Simulation summary

r2SCAN meta-GGA predicts that SrZrSi2O7 (space group C2, no. 5) has a distance to the next valence band of 0.14 eV.
r2SCAN+rVV10 predicts that SrPdCl6 (space group R-3m, no. 166) has a bulk modulus of 23 GPa.
r2SCAN+rVV10 shifted to the HSE06 gap predicts that Pr(NO3)3·6H2O (space group P-1, no. 2) (remark: 4f levels left out) has an onset of direct absorption at 1 per μm of 5.94 eV, a calculated onset above band gap of 0.58 eV, an onset of direct absorption at 10 per μm of 6.50 eV, a direct absorption at 589 nm of 0.00 per μm and an efficiency of an ideal solar cell 0.5 μm thick by direct absorption of 0.0 %.
r2SCAN meta-GGA gives osmium-189 Mössbauer spectra of Ho2OsB6 (space group Pbam, no. 55) an isomer shift against a source of ¹⁸⁹Ir (Os) of 0.05 mm/s.
r2SCAN shifted to the HSE06 gap gives Ac2ClF5 (space group Immm) a refractive index at 589 nm (along a) of 1.64, a refractive index at 589 nm (along b) of 1.60 and a refractive index at 589 nm (along c) of 1.64.
r2SCAN meta-GGA gives Mg2Ni3As (space group R-3m, no. 166) (remark: metallic, and in good metals electrons carry most of the heat) an electronic thermal conductivity by Wiedemann Franz at 300 K of 52 W/(m K), a bulk over shear modulus of 1.87, a longitudinal sound speed of 6.04 km/s, a transverse sound speed of 3.38 km/s, a mean sound speed of 3.76 km/s, a Debye temperature of 471 K and a minimum lattice thermal conductivity of 1.3 W/(m K).
r2SCAN meta-GGA gives RuRh2Pt3 (space group P21/m) a volume of 14.5 Å³ per atom.
r2SCAN meta-GGA predicts that Pd3P (space group Pnma, no. 62) has a colour CIELAB (L*) of 78, a colour CIELAB (a*) of 1, a colour CIELAB (b*) of 8 and a colour CIELAB (C*) of 8.
r2SCAN meta-GGA gives BiAuO3 (space group Cmcm, no. 63) a formation energy of -0.65 eV per atom.
r2SCAN+U gives Sn3MoF9 (space group Cc, no. 9) an energy above hull of 38 meV/atom, a density of 4.00 g/cm³ and a formation energy with spin-orbit coupling of -2.490 eV/atom.
r2SCAN meta-GGA predicts that Pd3Ag2Ga (space group Cmmm, no. 65) has a states at the Fermi level per eV per atom of its element (Pd 4d) of 0.18, a states at the Fermi level per eV per atom of its element (Ag 4d) of 0.055, a states at the Fermi level per eV per atom of its element (Ga 4s) of 0.056 and a states at the Fermi level per eV per atom of its element (Ga 4p) of 0.37.
r2SCAN meta-GGA predicts that Hf3NbZn8 (space group R3m, no. 160) has a magnetic moment of 0.00 μB per atom.
r2SCAN meta-GGA predicts that YRhIrIn (space group F-43m, no. 216) has a mean Bader basin volume (Y) of 13.0 Å³, a mean Bader basin volume (Rh) of 19.8 Å³, a mean Bader basin volume (Ir) of 23.3 Å³ and a mean Bader basin volume (In) of 16.3 Å³.
r2SCAN meta-GGA gives CaAuZnSi2 (space group I-4m2) a mean Bader basin volume (Ca) of 13.5 Å³, a mean Bader basin volume (Au) of 24.3 Å³, a mean Bader basin volume (Zn) of 14.7 Å³ and a mean Bader basin volume (Si) of 19.2 Å³.
r2SCAN+rVV10 predicts that CsLi2TlCl6 (space group Cm, no. 8) has a formation energy of -1.69 eV per atom.
r2SCAN+U predicts that Cu3NiF6 (space group C2/m, no. 12) has a mean Bader charge (Cu) of 0.97 e, a mean Bader charge (Ni) of 1.50 e and a mean Bader charge (F) of -0.73 e.
r2SCAN+rVV10 shifted to the HSE06 gap predicts that CsUOSe2 (space group P21/m) has a refractive index at long wavelengths of 2.12, an electronic permittivity of 4.51, a refractive index at 589 nm of 2.23, a birefringence at long wavelengths of 0.275, a birefringence at 589 nm of 0.359 and an onset of direct absorption at 1 per μm of 2.79 eV.
r2SCAN meta-GGA gives ScPd6Ga (space group Cmmm, no. 65) a colour CIELAB (L*) of 80, a colour CIELAB (a*) of 1, a colour CIELAB (b*) of -2 and a colour CIELAB (C*) of 2.
HSE06 hybrid DFT predicts that C17H15BrO2 (space group P21, no. 4) has a calculated band gap of 2.72 eV.
r2SCAN meta-GGA predicts that TaCo4Zn (space group F-43m, no. 216) has a site moments (Ta) of -0.43 μB, a site moments (Co) of 1.55 μB and a site moments (Zn) of -0.03 μB.
HSE06 hybrid DFT predicts that CrH2Cl6 (space group C2/c) has a calculated band gap of 1.11 eV.
r2SCAN meta-GGA gives Ca2NbO3N (space group Cmc21) an energy above hull of 2 meV/atom, a cohesive energy of 6.15 eV/atom and a density of 3.95 g/cm³.
r2SCAN+rVV10 predicts that Y3AlTe6 (space group Cmc21) has an electron effective mass of 0.54 electron masses.
r2SCAN meta-GGA gives Cr2NiRh (space group Pmmn, no. 59) a plasma frequency of 3.23 eV, a rms Fermi velocity of 2.44 ×10⁵ m/s, a resistivity times mean free path of 13.3 ×10⁻¹⁶ Ω m², a lowest plasma frequency of 2.99 eV, a highest plasma frequency of 3.59 eV and a resistivity times mean free path along best axis of 10.8 ×10⁻¹⁶ Ω m².
r2SCAN+rVV10 predicts that Ag3HBr4 (space group P21) has an electron effective mass of 0.30 electron masses.
r2SCAN meta-GGA gives Hf3FeGa3Ge2 (space group P-62m, no. 189) a mean Bader basin volume (Hf) of 14.9 Å³, a mean Bader basin volume (Fe) of 14.2 Å³, a mean Bader basin volume (Ga) of 15.4 Å³ and a mean Bader basin volume (Ge) of 21.8 Å³.
r2SCAN+rVV10 gives CsRbK2OI2 (space group I4mm) a bulk over shear modulus of 3.03, a longitudinal sound speed of 2.52 km/s, a transverse sound speed of 1.21 km/s, a mean sound speed of 1.36 km/s, a Debye temperature of 121 K and a minimum lattice thermal conductivity of 0.24 W/(m K).
r2SCAN meta-GGA gives Mg2Pt6B (space group Fm-3m) a nearest neighbours (Pt–B) of 2.08 Å and a nearest neighbours (Mg–Pt) of 2.86 Å.
r2SCAN meta-GGA gives RbCa2NpO6 (space group R3) a hole mass (in the ab plane) of 9.1 m_e and a hole mass (along c) of 7.5 m_e.
r2SCAN meta-GGA predicts that Sr2Pd6GaSi (space group C2/m, no. 12) has a quadrupole coupling size (Ga) of 56.9 MHz, a highest NQR line (Ga) of 28.7 MHz, a field gradient Vzz (Si) of -4.78 ×10²¹ V/m² and a field gradient's asymmetry (Si) of 0.01.
r2SCAN meta-GGA gives Pa2BeB10 (space group Pbam, no. 55) a states at the Fermi level of 0.47 per eV per atom.
r2SCAN+rVV10 gives C5H5O2N3 (space group P21/m) an energy above hull of 375 meV/atom, a cohesive energy of 4.81 eV/atom and a density of 1.68 g/cm³.